Relaxed structures from a DFT study of Sc on Cu's site at the 1/2⟨110⟩ 60° dislocation in Cu (Fm-3m)

They can include metastable forms and reference structures, such as a clean host or a free molecule. Learned potentials proposed many of the starting structures, and made any amorphous part.

The defect in the dipole's cell (Cu629Sc), relaxed in PBEsol with the first 423 atoms held:
630
Lattice="38.3183 0 -0.6299 1.134 24.7042 0.6525 0 0 7.559" pbc="T T T"
Cu 37.302 9.267 -0.253
Cu 34.447 11.239 -0.177
Cu 31.819 0.883 -0.057
Cu 25.798 4.902 -0.086
Cu 21.376 4.965 -0.121
Cu 16.905 5.121 -0.135
Cu 22.924 6.986 -0.073
Cu 27.272 6.958 -0.053
Cu 31.613 7.018 -0.056
Cu 18.603 7.118 -0.092
Cu 35.933 7.139 -0.117
Cu 33.022 9.123 -0.106
Cu 30.176 11.139 -0.064
Cu 36.321 1.027 0.007
Cu 33.232 2.956 -0.027
Cu 37.722 3.107 0.033
Cu 30.205 4.933 -0.049
Cu 34.618 5.036 -0.019
Cu 24.434 9.028 -0.037
Cu 28.729 9.04 -0.048
Cu 20.152 9.137 -0.045
Cu 1.882 7.311 0.271
Cu 34.638 21.572 0.59
Cu 36.044 23.65 0.636
Cu 2.519 1.179 0.718
Cu 0.779 5.183 0.729
Cu 37.773 19.651 0.664
Cu 39.147 21.733 0.676
Cu 3.948 3.23 0.837
Cu 36.519 17.538 0.844
Cu 7.054 1.239 0.867
Cu 38.01 13.446 0.908
Cu 11.574 1.232 0.953
Cu 8.514 3.272 1.002
Cu 5.376 5.264 1.049
Cu 36.582 11.314 0.997
Cu 35.155 15.408 1.004
Cu 13.071 3.241 1.051
Cu 19.151 5.034 1.129
Cu 14.624 5.216 1.125
Cu 9.965 5.306 1.124
Cu 38.073 7.225 1.056
Cu 35.164 9.186 1.094
Cu 33.741 13.292 1.095
Cu 34.068 0.947 1.237
Cu 31.001 2.902 1.207
Cu 23.59 4.921 1.154
Cu 28.002 4.907 1.194
Cu 32.408 4.977 1.225
Cu 20.756 7.04 1.176
Cu 25.098 6.959 1.198
Cu 29.444 6.98 1.209
Cu 33.777 7.071 1.185
Cu 16.478 7.215 1.163
Cu 8.213 7.37 1.197
Cu 12.332 7.409 1.169
Cu 26.582 9.021 1.222
Cu 22.288 9.067 1.22
Cu 30.876 9.075 1.191
Cu 18.027 9.23 1.212
Cu 13.807 9.441 1.219
Cu 9.595 9.493 1.25
Cu 32.311 11.181 1.15
Cu 35.471 3.026 1.258
Cu 36.843 5.107 1.274
Cu 5.38 9.435 1.33
Cu 6.79 11.538 1.327
Cu 15.279 11.455 1.26
Cu 11.032 11.574 1.276
Cu 8.23 13.638 1.325
Cu 12.496 13.624 1.302
Cu 9.696 15.72 1.333
Cu 13.987 15.659 1.337
Cu 6.839 17.767 1.347
Cu 3.883 19.775 1.335
Cu 2.234 23.81 1.326
Cu 4.005 7.338 1.35
Cu 2.533 11.462 1.442
Cu 3.964 13.57 1.393
Cu 1.111 15.571 1.445
Cu 5.401 15.675 1.358
Cu 2.503 17.683 1.365
Cu 11.186 17.778 1.36
Cu 8.288 19.837 1.367
Cu 12.703 19.811 1.406
Cu 5.296 21.849 1.355
Cu 9.753 21.882 1.421
Cu 6.732 23.905 1.412
Cu 1.119 9.351 1.524
Cu 14.21 21.822 1.469
Cu 11.227 23.913 1.505
Cu 0.26 1.11 1.93
Cu 35.528 19.575 1.856
Cu 36.899 21.653 1.904
Cu 33.785 23.576 1.852
Cu 38.3 23.733 1.927
Cu 1.669 3.186 1.986
Cu 38.663 17.619 2.031
Cu 4.785 1.219 2.052
Cu 9.318 1.248 2.18
Cu 13.827 1.177 2.232
Cu 6.231 3.251 2.2
Cu 3.078 5.236 2.17
Cu 38.716 11.397 2.162
Cu 37.29 15.494 2.156
Cu 34.39 17.446 2.242
Cu 15.343 3.156 2.32
Cu 10.794 3.279 2.294
Cu 37.302 9.267 2.267
Cu 34.447 11.239 2.343
Cu 35.876 13.363 2.262
Cu 25.798 4.902 2.434
Cu 21.376 4.965 2.399
Cu 16.905 5.121 2.384
Cu 7.662 5.286 2.365
Cu 12.299 5.29 2.387
Cu 22.924 6.986 2.447
Cu 18.603 7.118 2.427
Cu 35.933 7.139 2.403
Cu 14.389 7.326 2.424
Cu 10.282 7.41 2.438
Cu 33.022 9.123 2.414
Cu 31.819 0.883 2.463
Cu 36.321 1.027 2.526
Cu 33.232 2.956 2.492
Cu 30.205 4.933 2.47
Cu 34.618 5.036 2.501
Cu 27.272 6.958 2.466
Cu 31.613 7.018 2.463
Cu 6.117 7.343 2.503
Cu 24.434 9.028 2.483
Cu 28.729 9.04 2.472
Cu 20.152 9.137 2.475
Cu 15.915 9.339 2.473
Cu 7.49 9.461 2.54
Cu 11.7 9.499 2.49
Cu 30.176 11.139 2.456
Cu 17.398 11.351 2.517
Cu 13.156 11.537 2.525
Cu 37.722 3.107 2.552
Cu 4.665 11.505 2.634
Cu 8.911 11.566 2.556
Cu 6.098 13.609 2.611
Cu 10.362 13.648 2.569
Cu 14.627 13.561 2.56
Cu 7.548 15.706 2.6
Cu 11.843 15.705 2.593
Cu 4.669 17.732 2.61
Cu 13.359 17.744 2.632
Cu 9.011 17.784 2.611
Cu 1.675 19.72 2.579
Cu 6.086 19.815 2.609
Cu 10.493 19.836 2.647
Cu 3.066 21.799 2.589
Cu 7.524 21.876 2.647
Cu 4.482 23.87 2.623
Cu 3.256 9.406 2.669
Cu 1.828 13.517 2.715
Cu 3.254 15.63 2.651
Cu 11.98 21.866 2.709
Cu 8.982 23.918 2.724
Cu 1.882 7.311 2.79
Cu 13.468 23.881 2.791
Cu 34.638 21.572 3.11
Cu 2.519 1.179 3.238
Cu 0.779 5.183 3.249
Cu 37.773 19.651 3.183
Cu 39.147 21.733 3.195
Cu 36.044 23.65 3.156
Cu 7.054 1.239 3.387
Cu 3.948 3.23 3.357
Cu 38.01 13.446 3.427
Cu 36.519 17.538 3.364
Cu 11.574 1.232 3.472
Cu 8.514 3.272 3.521
Cu 36.582 11.314 3.517
Cu 35.155 15.408 3.524
Cu 13.071 3.241 3.571
Cu 19.151 5.034 3.649
Cu 14.624 5.216 3.644
Cu 5.376 5.264 3.569
Cu 9.965 5.306 3.644
Cu 38.073 7.225 3.576
Cu 35.164 9.186 3.614
Cu 33.741 13.292 3.615
Cu 31.001 2.902 3.727
Cu 23.59 4.921 3.674
Cu 28.002 4.907 3.713
Cu 32.408 4.977 3.744
Cu 20.756 7.04 3.696
Cu 25.098 6.959 3.718
Cu 29.444 6.98 3.729
Cu 33.777 7.071 3.705
Cu 16.478 7.215 3.683
Cu 8.213 7.37 3.717
Cu 12.332 7.409 3.689
Cu 26.582 9.021 3.741
Cu 22.288 9.067 3.739
Cu 30.876 9.075 3.711
Cu 18.027 9.23 3.732
Cu 13.807 9.441 3.739
Cu 32.311 11.181 3.669
Cu 34.068 0.947 3.757
Cu 35.471 3.026 3.777
Cu 36.843 5.107 3.793
Cu 5.38 9.435 3.849
Cu 9.595 9.493 3.769
Cu 6.79 11.538 3.847
Cu 15.279 11.455 3.779
Cu 11.032 11.574 3.796
Cu 8.23 13.638 3.844
Cu 12.496 13.624 3.822
Cu 2.234 23.81 3.846
Cu 4.005 7.338 3.87
Cu 3.964 13.57 3.913
Cu 5.401 15.675 3.878
Cu 9.696 15.72 3.853
Cu 13.987 15.659 3.857
Cu 2.503 17.683 3.885
Cu 6.839 17.767 3.866
Cu 11.186 17.778 3.88
Cu 3.883 19.775 3.854
Cu 8.288 19.837 3.887
Cu 12.703 19.811 3.925
Cu 5.296 21.849 3.875
Cu 9.753 21.882 3.941
Cu 6.732 23.905 3.932
Cu 1.119 9.351 4.043
Cu 2.533 11.462 3.961
Cu 1.111 15.571 3.965
Cu 14.21 21.822 3.989
Cu 11.227 23.913 4.024
Cu 0.26 1.11 4.449
Cu 35.528 19.575 4.376
Cu 36.899 21.653 4.424
Cu 33.785 23.576 4.372
Cu 38.3 23.733 4.447
Cu 1.669 3.186 4.505
Cu 38.663 17.619 4.55
Cu 4.785 1.219 4.571
Cu 9.318 1.248 4.7
Cu 6.231 3.251 4.719
Cu 3.078 5.236 4.69
Cu 38.716 11.397 4.681
Cu 37.29 15.494 4.676
Cu 13.827 1.177 4.751
Cu 15.343 3.156 4.84
Cu 10.794 3.279 4.814
Cu 37.302 9.267 4.786
Cu 35.876 13.363 4.781
Cu 34.39 17.446 4.762
Cu 21.376 4.965 4.919
Cu 16.905 5.121 4.904
Cu 7.662 5.286 4.885
Cu 12.299 5.29 4.907
Cu 18.603 7.118 4.947
Cu 35.933 7.139 4.922
Cu 14.389 7.326 4.943
Cu 33.022 9.123 4.934
Cu 34.447 11.239 4.862
Cu 31.819 0.883 4.982
Cu 36.321 1.027 5.046
Cu 33.232 2.956 5.012
Cu 25.798 4.902 4.953
Cu 30.205 4.933 4.99
Cu 34.618 5.036 5.02
Cu 22.924 6.986 4.966
Cu 27.272 6.958 4.986
Cu 31.613 7.018 4.983
Cu 6.117 7.343 5.022
Cu 10.282 7.41 4.958
Cu 24.434 9.028 5.003
Cu 28.729 9.04 4.992
Cu 20.152 9.137 4.994
Cu 15.915 9.339 4.992
Cu 11.7 9.499 5.01
Cu 30.176 11.139 4.975
Cu 17.398 11.351 5.037
Cu 13.156 11.537 5.045
Cu 37.722 3.107 5.072
Cu 7.49 9.461 5.06
Cu 8.911 11.566 5.076
Cu 6.098 13.609 5.131
Cu 10.362 13.648 5.089
Cu 14.627 13.561 5.08
Cu 7.548 15.706 5.12
Cu 11.843 15.705 5.113
Cu 4.669 17.732 5.129
Cu 9.011 17.784 5.13
Cu 1.675 19.72 5.099
Cu 6.086 19.815 5.129
Cu 3.066 21.799 5.109
Cu 4.482 23.87 5.142
Cu 3.256 9.406 5.188
Cu 4.665 11.505 5.153
Cu 1.828 13.517 5.234
Cu 3.254 15.63 5.17
Cu 13.359 17.744 5.151
Cu 10.493 19.836 5.167
Cu 7.524 21.876 5.167
Cu 11.98 21.866 5.229
Cu 8.982 23.918 5.244
Cu 1.882 7.311 5.31
Cu 13.468 23.881 5.311
Cu 34.638 21.571 5.63
Cu 37.773 19.651 5.703
Cu 39.147 21.733 5.715
Cu 36.044 23.65 5.675
Cu 2.519 1.179 5.758
Cu 0.779 5.183 5.768
Cu 7.054 1.239 5.907
Cu 3.948 3.23 5.877
Cu 38.01 13.446 5.947
Cu 36.519 17.538 5.883
Cu 11.574 1.232 5.992
Cu 8.514 3.272 6.041
Cu 36.582 11.314 6.036
Cu 35.155 15.408 6.043
Cu 13.071 3.241 6.09
Cu 5.376 5.264 6.088
Cu 38.073 7.225 6.096
Cu 35.164 9.186 6.133
Cu 33.741 13.292 6.134
Cu 31.001 2.902 6.247
Cu 23.59 4.921 6.194
Cu 28.002 4.907 6.233
Cu 19.151 5.034 6.168
Cu 14.624 5.216 6.164
Cu 9.965 5.306 6.164
Cu 20.756 7.04 6.215
Cu 25.098 6.959 6.237
Cu 29.444 6.98 6.249
Cu 33.777 7.071 6.224
Cu 16.478 7.215 6.202
Cu 8.213 7.37 6.236
Cu 12.332 7.409 6.209
Cu 30.876 9.075 6.231
Cu 32.311 11.181 6.189
Cu 34.068 0.947 6.277
Cu 35.471 3.026 6.297
Cu 32.408 4.977 6.264
Cu 36.843 5.107 6.313
Cu 26.582 9.021 6.261
Cu 22.288 9.067 6.259
Cu 18.027 9.23 6.251
Cu 13.807 9.441 6.258
Cu 9.595 9.493 6.289
Cu 15.279 11.455 6.299
Cu 11.032 11.574 6.316
Cu 12.496 13.624 6.342
Cu 4.005 7.338 6.389
Cu 5.38 9.435 6.369
Cu 6.79 11.538 6.367
Cu 3.964 13.57 6.433
Cu 8.23 13.638 6.364
Cu 5.401 15.675 6.397
Cu 9.696 15.72 6.373
Cu 13.987 15.659 6.377
Cu 2.503 17.683 6.404
Cu 6.839 17.767 6.386
Cu 11.186 17.778 6.4
Cu 3.883 19.775 6.374
Cu 8.288 19.837 6.406
Cu 12.703 19.811 6.445
Cu 5.296 21.849 6.395
Cu 2.234 23.81 6.365
Cu 2.533 11.462 6.481
Cu 1.111 15.571 6.484
Cu 14.21 21.822 6.509
Cu 9.753 21.882 6.461
Cu 6.732 23.905 6.452
Cu 11.227 23.913 6.544
Cu 1.119 9.351 6.563
Cu 35.528 19.575 6.895
Cu 36.899 21.653 6.944
Cu 33.785 23.576 6.892
Cu 0.26 1.11 6.969
Cu 1.669 3.186 7.025
Cu 38.3 23.733 6.966
Cu 4.785 1.219 7.091
Cu 38.663 17.619 7.07
Cu 9.318 1.248 7.22
Cu 6.231 3.251 7.239
Cu 3.078 5.236 7.209
Cu 38.716 11.397 7.201
Cu 37.29 15.494 7.196
Cu 13.827 1.177 7.271
Cu 10.794 3.279 7.334
Cu 35.876 13.363 7.301
Cu 34.39 17.446 7.281
Cu 15.343 3.156 7.359
Cu 7.662 5.286 7.405
Cu 12.299 5.29 7.426
Cu 6.117 7.343 7.542
Cu 14.389 7.326 7.463
Cu 10.282 7.41 7.478
Cu 15.915 9.339 7.512
Cu 11.7 9.499 7.53
Cu 7.49 9.461 7.58
Cu 17.398 11.351 7.556
Cu 13.156 11.537 7.565
Cu 8.911 11.566 7.595
Cu 10.362 13.648 7.61
Cu 14.627 13.561 7.599
Cu 7.548 15.706 7.64
Cu 11.843 15.705 7.633
Cu 4.669 17.732 7.649
Cu 1.675 19.72 7.619
Cu 6.086 19.815 7.648
Cu 3.066 21.799 7.628
Cu 3.256 9.406 7.708
Cu 4.665 11.505 7.673
Cu 6.098 13.609 7.651
Cu 3.254 15.63 7.69
Cu 13.359 17.744 7.671
Cu 9.011 17.784 7.651
Cu 10.493 19.836 7.686
Cu 7.524 21.876 7.688
Cu 11.98 21.866 7.75
Cu 4.482 23.87 7.662
Cu 1.828 13.517 7.754
Cu 8.982 23.918 7.763
Cu 13.468 23.881 7.83
Cu 18.332 1.001 -0.262
Cu 22.831 0.856 -0.222
Cu 19.85 2.975 -0.182
Cu 27.335 0.843 -0.149
Cu 24.317 2.87 -0.143
Cu 28.777 2.877 -0.081
Cu 31.609 13.242 -0.093
Cu 25.915 11.081 -0.017
Cu 21.642 11.156 -0.005
Cu 23.115 13.167 0.027
Cu 27.364 13.176 -0.007
Cu 28.781 15.284 0.004
Cu 30.165 17.393 0.027
Cu 24.58 15.183 0.06
Cu 25.988 17.327 0.106
Cu 21.889 17.395 0.126
Sc 24.035 19.417 0.165
Cu 28.701 19.462 0.205
Cu 25.595 21.526 0.284
Cu 22.463 23.569 0.334
Cu 33.246 19.514 0.443
Cu 30.1 21.502 0.392
Cu 27.025 23.534 0.401
Cu 31.529 23.534 0.531
Cu 20.583 0.917 1.013
Cu 16.079 1.093 0.986
Cu 25.076 0.826 1.068
Cu 22.088 2.909 1.095
Cu 26.544 2.859 1.146
Cu 17.601 3.062 1.067
Cu 29.573 0.847 1.161
Cu 28.046 11.107 1.226
Cu 29.484 13.208 1.219
Cu 30.895 15.307 1.207
Cu 32.272 17.399 1.16
Cu 23.778 11.094 1.252
Cu 19.516 11.246 1.256
Cu 25.247 13.136 1.276
Cu 20.985 13.256 1.294
Cu 16.752 13.472 1.3
Cu 22.452 15.246 1.331
Cu 26.679 15.246 1.299
Cu 18.245 15.491 1.344
Cu 28.065 17.377 1.343
Cu 23.935 17.188 1.411
Cu 19.794 17.508 1.391
Cu 15.522 17.682 1.382
Cu 17.126 19.689 1.43
Cu 26.458 19.449 1.453
Cu 21.588 19.521 1.457
Cu 30.955 19.482 1.541
Cu 23.196 21.532 1.547
Cu 18.682 21.67 1.491
Cu 15.709 23.819 1.55
Cu 27.83 21.493 1.586
Cu 24.729 23.509 1.622
Cu 20.207 23.643 1.574
Cu 29.264 23.517 1.719
Cu 32.37 21.519 1.757
Cu 22.831 0.849 2.297
Cu 18.331 1.003 2.257
Cu 19.847 2.98 2.334
Cu 27.315 0.82 2.371
Cu 24.317 2.867 2.376
Cu 28.771 2.868 2.439
Cu 31.61 13.242 2.427
Cu 33.021 15.342 2.379
Cu 25.916 11.077 2.502
Cu 21.642 11.156 2.515
Cu 23.114 13.168 2.548
Cu 27.365 13.177 2.514
Cu 28.783 15.286 2.522
Cu 30.16 17.396 2.547
Cu 18.871 13.369 2.558
Cu 24.586 15.166 2.593
Cu 20.355 15.385 2.601
Cu 16.122 15.583 2.602
Cu 25.983 17.344 2.621
Cu 21.885 17.402 2.646
Cu 17.67 17.602 2.65
Cu 23.969 19.406 2.734
Cu 28.693 19.462 2.736
Cu 19.341 19.606 2.703
Cu 14.907 19.76 2.679
Cu 16.439 21.755 2.743
Cu 25.486 21.429 2.785
Cu 20.925 21.584 2.766
Cu 17.953 23.735 2.822
Cu 30.09 21.498 2.914
Cu 26.974 23.481 2.92
Cu 22.454 23.574 2.864
Cu 33.252 19.514 2.961
Cu 31.523 23.532 3.051
Cu 20.574 0.935 3.53
Cu 16.079 1.094 3.506
Cu 25.069 0.815 3.587
Cu 22.088 2.907 3.614
Cu 17.601 3.063 3.587
Cu 29.566 0.84 3.68
Cu 26.542 2.855 3.665
Cu 28.046 11.105 3.745
Cu 29.483 13.21 3.738
Cu 30.894 15.308 3.727
Cu 32.272 17.398 3.678
Cu 23.778 11.096 3.772
Cu 19.516 11.247 3.775
Cu 25.252 13.123 3.797
Cu 20.988 13.262 3.814
Cu 16.752 13.471 3.82
Cu 26.682 15.258 3.817
Cu 22.461 15.266 3.851
Cu 18.244 15.49 3.863
Cu 23.941 17.257 3.895
Cu 28.057 17.382 3.865
Cu 19.797 17.51 3.911
Cu 15.522 17.681 3.902
Cu 26.363 19.432 3.956
Cu 21.623 19.516 3.952
Cu 17.112 19.689 3.95
Cu 23.201 21.486 4.035
Cu 18.674 21.672 4.013
Cu 30.97 19.481 4.059
Cu 27.785 21.464 4.104
Cu 24.718 23.484 4.142
Cu 20.201 23.648 4.094
Cu 15.707 23.819 4.069
Cu 29.244 23.501 4.238
Cu 32.37 21.52 4.276
Cu 22.83 0.853 4.816
Cu 18.331 1.002 4.778
Cu 27.313 0.819 4.889
Cu 24.317 2.869 4.895
Cu 19.848 2.978 4.859
Cu 31.609 13.242 4.947
Cu 33.021 15.342 4.899
Cu 28.771 2.868 4.957
Cu 25.917 11.077 5.026
Cu 21.642 11.157 5.035
Cu 27.365 13.177 5.031
Cu 28.784 15.286 5.042
Cu 23.114 13.17 5.066
Cu 18.871 13.369 5.077
Cu 24.585 15.175 5.085
Cu 20.356 15.385 5.119
Cu 16.122 15.583 5.122
Cu 30.164 17.394 5.064
Cu 25.984 17.341 5.154
Cu 21.884 17.402 5.169
Cu 17.67 17.602 5.168
Cu 23.964 19.391 5.157
Cu 28.704 19.459 5.231
Cu 19.342 19.605 5.206
Cu 14.907 19.76 5.202
Cu 25.476 21.417 5.337
Cu 20.924 21.588 5.273
Cu 16.438 21.755 5.264
Cu 17.953 23.734 5.343
Cu 30.096 21.498 5.429
Cu 26.969 23.477 5.438
Cu 22.448 23.59 5.355
Cu 33.25 19.514 5.483
Cu 31.527 23.532 5.569
Cu 16.08 1.093 6.025
Cu 25.071 0.827 6.105
Cu 20.582 0.919 6.053
Cu 22.088 2.909 6.134
Cu 17.601 3.062 6.107
Cu 29.573 0.847 6.199
Cu 26.543 2.859 6.184
Cu 30.895 15.307 6.247
Cu 32.272 17.399 6.199
Cu 23.778 11.095 6.291
Cu 28.046 11.108 6.265
Cu 19.516 11.246 6.295
Cu 25.246 13.138 6.314
Cu 29.484 13.209 6.258
Cu 20.985 13.257 6.333
Cu 16.752 13.471 6.339
Cu 26.68 15.245 6.334
Cu 22.453 15.248 6.37
Cu 18.245 15.49 6.382
Cu 23.937 17.198 6.381
Cu 28.068 17.375 6.384
Cu 19.793 17.508 6.432
Cu 15.522 17.681 6.421
Cu 21.588 19.522 6.449
Cu 26.471 19.438 6.458
Cu 17.126 19.689 6.47
Cu 23.182 21.551 6.519
Cu 18.681 21.67 6.534
Cu 30.958 19.481 6.579
Cu 27.835 21.488 6.618
Cu 20.206 23.642 6.617
Cu 15.709 23.819 6.589
Cu 24.723 23.51 6.66
Cu 32.371 21.519 6.796
Cu 29.267 23.514 6.754
Cu 33.022 15.342 7.419
Cu 18.868 13.364 7.597
Cu 20.35 15.378 7.639
Cu 16.122 15.583 7.641
Cu 17.669 17.602 7.688
Cu 19.355 19.605 7.734
Cu 14.911 19.76 7.72
Cu 20.949 21.574 7.799
Cu 16.439 21.756 7.783
Cu 17.956 23.734 7.862
